crystal  system  functional  remark  mean length of the C-Ti bonds to the surface [Å]  mean Bader charge of a molecule's largest adsorbed fragment [e]  change in the cell's dipole moment from the uninhibited surface (positive if its positive end points outward) [e Å]
clean TiN(100)  inhibitor layer of iodoethane (bound by EtI → C2H5* + I*), 1.78 nm² cell, 0.6 molecules per nm²  r2SCAN+rVV10  its electronic state is in doubt  2.16  -0.52  -1.00